Within hybrid DFT (HSE06), a vacancy of Hf in monoclinic HfO2 (P21/c) (net spin 1 μB at charge -1 and 0 μB at charge -2, in a metastable form at charge -1) (remark: one charge is never the lowest (negative U); the host also self-traps holes; such barriers missed their lab check, and real ones can be far lower) is found to have an E$_{b}$ (Marcus), hole capture, q = -2 of 0.04 eV.
The 12 O atoms (those within 4 Å of the defect) at interstitial H (charge -1; as H on metal; nearest metals Ga at 1.7 Å, In at 2.1 Å, In at 2.4 Å, Zn at 2.8 Å and In at 3.0 Å) in a-InGaZnO (In:Ga:Zn = 1:2:1) was studied in DFT (r2SCAN) (remark: not checked against measurements; a learned potential made the glass; usually not the lowest form at this charge; includes a lasting rearrangement of the glass; without the cell's charged background, about 0.2 eV higher per unit of positive charge), where its average O 1s XPS binding-energy shift (initial-state approximation, referenced to the same atoms without the defect) equals -0.16 eV.
a 4-layer stack of MoSe2 in AbA BcB CbC BcB stacking (sites lettered from the bottom, anions in capitals) was studied in DFT (LDA) (remark: not checked against measurements), where its V_2 − V_1 (mean electrostatic potential at each layer's atoms, layers numbered from the bottom) equals -52.2 mV, its V_3 − V_2 (mean electrostatic potential at each layer's atoms, layers numbered from the bottom) equals -2.5 mV and its V_4 − V_3 (mean electrostatic potential at each layer's atoms, layers numbered from the bottom) equals -13.7 mV.
Within r²SCAN-D4//PBE0-D3(BJ), the gas-phase reaction Mg(triaz)2 → Mg(triaz) + triaz (triaz: 1,3-diisopropyltriazenido) (remark: not checked against measurements) is found to have a reaction enthalpy for bond cleavage at 298 K of 393.1 kJ mol⁻¹.
Within TASK, vacant N site near the junction of Si$_{3}$N$_{4}$ with the (001) surface of Si (at a depth of 3.7 Å in amorphous Si$_{3}$N$_{4}$ from interface 1, 3-fold coordinated by Si) (remark: one site in one model; the same calculation in HSE06 missed its lab check) is found to have a defect effective U parameter centered on charge state 0 of 0.26 eV.
Within HSE06 on r²SCAN geometries, interstitial Cu in amorphous Zn$_{2}$SiO$_{4}$ (Fermi energy at midgap) (remark: not checked against measurements; a learned potential made the glass) is found to have an equilibrium charge state of 2 e.
Within ωB97X-D3(BJ), the gas-phase ligand exchange MoCl4 + SiH(CH3)3 → MoHCl3 + SiCl(CH3)3 is found to have a transition-state entropy relative to the separated reactants at 298 K and 1 bar for the triplet pathway of -170.3 J/(mol K) and a zero-point vibrational energy (ZPVE) contribution to the enthalpy of activation from the isolated reactants on the triplet surface of 3.8 kJ mol⁻¹.
Al$_{2}$Ba$_{3}$Ge$_{2}$ (Immm) (crystal structure from r²SCAN, cell edges a, b, c in order of increasing length) was studied in HSE06 + Boltzmann transport with a constant mean free path (remark: not checked against measurements), where its transverse orbital magnetoresistance Δρ/ρ at Bλ = 100 T nm (averaged over three axes) equals 0.98 %, its transverse orbital magnetoresistance Δρ/ρ at Bλ = 1000 T nm (averaged over three axes) equals 43 %, its three-axis-averaged longitudinal orbital magnetoresistance at Bλ = 100 T·nm equals 0.30 % and its three-axis-averaged longitudinal orbital magnetoresistance at Bλ = 1000 T·nm equals 5.1 %.
Within transition-state theory on r²SCAN+rVV10, the reaction HfCl4 → HfCl3* + Cl* at a full inhibitor layer of butyltrihydroxysilane (bound by Si(nBu)(OH)3 → SiC4H11O3* + ½ H2; 5.4 per nm²) on bare tungsten(110) (supercell area 1.48 nm², p$_{gas}$ = 10 Pa) (remark: not checked against measurements; from a constrained structure, not a true saddle; the final products' energy is unknown; the inhibitors move aside, over an unknown barrier; the top may be a constrained point on the way into the layer; with estimated vibrations) is found to have a log10 of the net rate per site in s⁻¹ at 150 °C, ignoring competing reactions of -37.7, a log10 of the net rate per site in s⁻¹ at 250 °C, ignoring competing reactions of -30.7 and a log10 of the net rate per site in s⁻¹ at 350 °C, ignoring competing reactions of -26.0.
The etch step (*Si)SiF3 + F(g) → *Si• + SiF4(g) (F• breaking the last Si-Si back bond; once the site has reacted with 2 F2) on Si(111) with a full layer of F, one on each top Si atom (lateral cell area of 1.15 nm²) was studied in rev-vdW-DF2//r²SCAN+rVV10 (remark: not checked against measurements; an adsorbed atom starts beneath the surface; its electronic state is in doubt), where its ΔE$_{rxn}$ (separated reactants → adsorbed products, before desorption) equals -5.23 eV and its product desorption energy equals 0.29 eV.
An O atom (bonded to 2 In and 2 Ga; 2.44 Å from the defect) at an O vacancy holding two H (charge 0; as two H on metals; the missing O was bonded to 1 In and 3 Zn; nearest metals Zn at 1.9 Å, Zn at 2.1 Å, In at 2.1 Å, Zn at 2.8 Å and Zn at 3.3 Å) in amorphous In-Ga-Zn oxide (In:Ga:Zn = 3:1:1) was studied in LAK on r²SCAN geometries (remark: such values missed their lab check; a learned potential made the glass), where its ¹⁷O quadrupolar coupling constant C_Q equals 2.40 MHz.
The reaction Si-N + H2O → Si-OH + H-N of one molecule with one Si-N bond in amorphous phase of Si$_{2}$N$_{2}$O (one representative bond, d(Si–N) = 1.75 Å, forming ∠Si–N–Si = 90° and 151°, attacked Si bound to 4 N, leaving N to 3 Si) was studied in transition-state theory on r²SCAN+rVV10 (remark: not checked against measurements; a learned potential made the glass; other bonds change too; includes the molecule's move from another atom, where it may react more easily; no tunnelling or back reaction), where its log10 of the pre-exponential factor in s⁻¹ at 25 °C, including the zero-point contribution equals 13.6, its log10 rate coefficient (s⁻¹, molecule already at the bond, 400 °C) equals -4.3, its log10 of the pre-exponential factor in s⁻¹ at 400 °C, including the zero-point contribution equals 13.2, its log10 rate coefficient (s⁻¹, molecule already at the bond, 900 °C) equals 3.0 and its log10 of the pre-exponential factor in s⁻¹ at 900 °C, including the zero-point contribution equals 13.1.
an O vacancy near the interface of HfO$_{2}$/SiO$_{2}$ on the (110) surface of Si (1.2 Å into the amorphous SiO2 from interface 1, the upper (110) face of Si against SiO2, total charge 0, reaction: Si-Si + H2 → Si-H + H-Si) was studied in hybrid DFT (HSE06) (remark: one path at one site in one model; not checked against measurements), where its energy of the reaction-path starting point relative to the neutral site and H$_{2}$ at infinite separation equals 0.56 eV, its transition-state energy, E$_{TS}$, with the bare neutral site and H$_{2}$ in the gas phase as the energy zero equals 1.89 eV and its ΔE$_{FS}$ vs. neutral site + H$_{2}$(g) equals -0.74 eV.
the reaction SiCH3* + H* → CH4* + Si* on Si-terminated ZrSi2(021) (axes c < a < b) was studied in RPBE//rev-vdW-DF2, where its energy barrier measured from the isolated adsorbed reactants equals 2.40 eV.
Within rev-vdW-DF2//r²SCAN+rVV10, the reaction Ru(tmm)(CO)3 → Ru(CO)3* + tmm* (Ru(tmm)(CO)3 = tricarbonyl(trimethylenemethane)ruthenium) at a full inhibitor layer of butanethiol (bound by BuSH → C4H9S* + H*; 5.1 per nm²) on clean C54-TiSi$_{2}$(001) (lateral cell area: 1.57 nm²) (remark: not checked against measurements; a surface atom is drawn up, over an unknown barrier; from a constrained structure, not a true saddle; its electronic state is in doubt; other bonds change too; the slab has a lower form) is found to have an E$_{TS}$ relative to the separated reactants of 3.53 eV, a surface reaction barrier starting from the adsorbed state of 3.86 eV and a change in transition-state energy on inhibition, inhibited minus uninhibited, most favourable site on each surface of 5.99 eV.
An O atom (bonded to 1 Ga and 3 Zn; 3.35 Å from the defect) at an O vacancy (charge +2; the missing O was bonded to 2 In and 1 Zn; nearest metals In at 2.2 Å, Zn at 2.5 Å, Ga at 2.9 Å, In at 3.4 Å and Zn at 3.5 Å) in a-InGaZnO$_{4}$ obtained at a quenching rate of 3 K ps⁻¹ was studied in DFT (r2SCAN) (remark: not checked against measurements; a learned potential made the glass; without the cell's charged background, about 0.2 eV higher per unit of positive charge; with the core hole its sign may differ), where its initial-state O 1s binding energy relative to the average for oxygen in the defect-free film equals 0.98 eV and its change in the atom's initial-state O 1s binding energy on introducing the defect equals 0.27 eV.
Within r²SCAN+rVV10, a free-standing (001) film of 2 cation layers cut from polar orthorhombic (Pca21) Hf0.5Zr0.5O2 (polar axis c, Hf and Zr in alternate planes, with 1 × (F⁻ added on the positive face and O replaced by F on the negative face) per 26 Å² cell) (remark: the same calculation in HSE06 missed its lab check; it may have no barrier to the lower form; only metastable; the k-mesh can miss a band edge) is found to have an ionisation energy I from bulk E$_{v}$ at the surface with positive bound charge of 7.77 eV and an ionisation energy I from bulk E$_{v}$ at the surface with negative bound charge of 7.74 eV.
Within hybrid DFT (HSE06), Re on Si's site in zinc-blende GeSi (F-43m) is found to have a Re–Ge nearest-neighbour bond length for charge +1 of 2.45 Å, an off-center displacement of Re (charge state +1) of 0.13 Å, a Re–Ge nearest-neighbour bond length for charge -1 of 2.39 Å and an off-center displacement of Re (charge state -1) of 0.02 Å.
the short-circuited Hf(0001)/Pca2_1-Hf$_{0.5}$Zr$_{0.5}$O$_{2}$(001)/Hf(0001) heterostructure (8 cation planes thick, ordered alloy, hcp Hf strained to fit the film, abrupt single-domain model, polarization counted from cubic fluorite, planes counted from the interface that the polarization points away from) was studied in r²SCAN+rVV10 (remark: not checked against measurements; the electrode is strained by up to 5.1%), where its PDOS of cation plane 1 at the Fermi level equals 0.085 per eV per cation, its PDOS of cation plane 2 at the Fermi level equals 0.0039 per eV per cation, its PDOS of cation plane 3 at the Fermi level equals 0.00047 per eV per cation, its PDOS of cation plane 4 at the Fermi level equals 5.5e-05 per eV per cation, its PDOS of cation plane 5 at the Fermi level equals 0.00014 per eV per cation and its PDOS of cation plane 6 at the Fermi level equals 0.0019 per eV per cation.
Within r²SCAN + spin-orbit coupling, Al$_{3}$Os$_{2}$ (I4/mmm) (remark: not checked against measurements) is found to have a Fermi surface area (both spin channels included) of 18.8 Å⁻², a mean Fermi velocity v$_{F}$ of 5.01 ×10⁵ m/s and a N(E$_{F}$) of 0.346 states/(eV atom).
Within r²SCAN+rVV10, the etch step (*O)TiF3 + HF(g) → *OH + TiF4(g) (HF breaking the last Ti-O back bond; once the site has reacted with 2 HF; Ti in place of the reacting Si atom; the site also has a dative bond to *OH) on α-cristobalite SiO2(101) with 4.9 single silanols per nm² (1.63 nm² cell) (remark: charges from the smooth valence density) is found to have an atoms-in-molecules charge on the reacting titanium atom in the transition structure of 2.43 e, an atoms-in-molecules charge on the reacting fluorine atom in the transition structure of -0.77 e and an atoms-in-molecules charge on the reacting hydrogen atom in the transition structure of 0.70 e.
One triplet O2 molecule in hydrogenated a-C containing 36 atom % H (C$_{96}$H$_{54}$ supercell) was studied in transition-state theory on rev-vdW-DF2 on r²SCAN+rVV10 geometries (remark: not checked against measurements; the glass is a bond-switching model; the search can miss sites where the gas takes an electron or reacts; uncertain by an order of magnitude or more; a real film may be far more permeable; in some cells a lower path may be missing, or another electronic state may be lower, or the top is approximate, as no saddle converged), where its median log10 gas permeability over 5 cells (mol·m⁻¹·s⁻¹·Pa⁻¹, dilute limit, 200 °C) equals -29.1 and its median log10 gas permeability over 5 cells (mol·m⁻¹·s⁻¹·Pa⁻¹, dilute limit, 400 °C) equals -24.9.
a Ga dangling bond (backed by three N) with Ge in place of the Ga near the interface of Al2SiO5 on GaN(0001) (0.8 Å from the Al$_{2}$SiO$_{5}$/Ga-face GaN(0001) interface (interface 1), on the GaN side) was studied in DFT (r2SCAN) (remark: one site in one model; the same calculation in HSE06 missed its lab check), where its (+2/+1) charge transition level above the VBM of GaN equals 0.50 eV and its (+1/0) charge transition level above the VBM of GaN equals 1.17 eV.
the vapor-phase oxidative addition (OA) step MoBr$_{4}$ + SiH$_{4}$ → MoH(SiH$_{3}$)Br$_{4}$ was studied in PW6B95-D3(BJ)//ωB97X-D3(BJ) (remark: the same calculation in ωB97M-V missed its lab check on transition metals' reaction enthalpies; a species has a lower, rearranged form), where its enthalpy of reaction at 298 K equals 110.8 kJ mol⁻¹.
One He atom in amorphous phase of HfSiO$_{4}$ was studied in PBE0-D3(BJ) on r²SCAN+rVV10 geometries (remark: not checked against measurements; a learned potential made the glass), where its median permeation activation energy E$_{P}$ (5 cells, maximum along the most favorable pathway through the glass, measured from the free gas) equals 0.50 eV and its migration barrier from the lowest-energy site to the highest saddle point on the most favorable path through the glass, median across 5 simulation cells equals 0.53 eV.
the gas-phase reaction Ir(cod)Cp → Ir(cyclo[CH2CH2CHCHCH2CHCHCH])Cp + H (cod: 1,5-cyclooctadiene) was studied in optB88-vdW//PBE0-D3(BJ) (remark: not checked against measurements), where its reaction enthalpy at 298 K equals 367.6 kJ mol⁻¹.
Within DFT (r2SCAN), phosphorus trapped by the nickel vacancy in NiSi (Pnma) (P coordinated by 5 Ni and 3 Si, one Si displaced from its lattice site onto the Ni sublattice) (remark: not checked against measurements) is found to have a vacancy trapping energy of interstitial phosphorus neglecting zero-point energy (positive when trapping is favorable) of 1.96 eV and an interstitial P–vacancy binding energy including zero-point energy (positive = attractive) of 1.96 eV.
a shorted capacitor of tetragonal (P4mm) BaTiO3 (001) between Pt(001) electrodes (17 cation planes thick, ending in BaO, at -3% biaxial strain, fcc Pt strained to fit the film, single domain) was studied in PBEsol on r²SCAN+rVV10 geometries (remark: the same calculation in HSE06 missed its lab check; an interface reacted), where its electron barrier height for polarization directed away from the interface equals 0.36 eV, its φ$_{Bn}$ at the interface where P points from the film into the electrode equals 0.65 eV, its hole SBH at the interface on the tail side of the polarization vector equals 1.53 eV and its Φ$_{p}$ (P pointing toward the interface) equals 1.24 eV.
Within r²SCAN+rVV10, 1T-TiS$_{2}$ monolayer, free-standing, with one top-side S point vacancy and one In atom (as adsorbed, bottom-side approach) (remark: this method missed its lab check) is found to have an out-of-plane position relative to the sheet centre plane of -3.40 Å.
Tc on Ga's site in beta-Ga2O3 (on the Ga site with 6 O neighbours at a mean 2.00 Å, net spin 1 μB at charge +3 and 2 μB at charge +2, in a metastable form at charge +3) was studied in HISS (remark: this method missed its lab check), where its charge-state transition level (+3/+2) referenced to the VBM equals 0.40 eV and its charge-state transition level (+3/+2) under the CBM equals 4.99 eV.
Within RPBE ΔSCF on r²SCAN+rVV10 geometries, a Cl atom (bonded to 3 Ru of the surface) of reacted SiMe2Cl2 (split into C2H6ClSi (on O and Ru) and Cl (on Ru)) on Ru(0001)-p(2×2)-O (θ = 1/4, hcp sites) (adsorption density 0.99 nm⁻²) (remark: not checked against measurements; other products may be lower) is found to have a core-level Cl 2p3/2 binding-energy shift (relative to Cl bonded to Si in gaseous SiMe2Cl2, after adding the adsorbate-free surface's work function) of -2.10 eV.
Within RPBE//rev-vdW-DF2, the reaction cyclo[C(C)CHCHCHCH]* → cyclo[C(C)CCHCHCH]* + H* on Rh(211) is found to have a transition-state energy relative to the adsorbed reactant of 0.85 eV.